{"compound": "bare a-InGaZnO4", "system": "surface In atom (bonded to 3 O, and to C of the adsorbate; 0.5 Å below the adsorbate-free surface's top heavy atom) beside reacted (3-dimethylaminopropyl)dimethylindium (split into C6H15InN (on O) and CH3 (on In)), coverage 0.86 per nm²", "method": "r²SCAN ΔSCF on r²SCAN+rVV10 geometries", "remark": "its lab check passed, but had no case like this; one small patch, and a learned potential made the glass; other products may be lower", "In 3d5/2 BE shift from the substrate signal [eV]": -0.44, "In 3d5/2 BE shift from the substrate line (initial-state part only) [eV]": -0.50, "final-state relaxation term in BE(In 3d5/2) − BE(substrate In 3d5/2) [eV]": 0.06}